Q: What does HSE06 give for GaTi2Zn (space group P4/mmm)?
A: The average volume per atom is 15 A^3/atom.